First-principles data

Crystal	System	Functional	Remark	Integrated IR absorption intensity per cell, polarised along the surface normal [km/mol]
SiO$_{2}$ (amorphous, surface OH: 4.1 nm⁻²)	band of the Si-O stretch of OH bonded to Si (mixed with the bend of OH bonded to Si; motion of the slab's own bonds; the higher in wavenumber of 2 such; one mode per cell) at the reacting site after the step O-H* + O-MoCl4* → (O)2MoCl3* + HCl (earlier: MoCl5 binds at O-H and loses Cl as HCl), 1.5 nm² cell	r2SCAN+rVV10	not checked against measurements; one small patch, and a learned potential made the glass; the product may have lower forms	2.4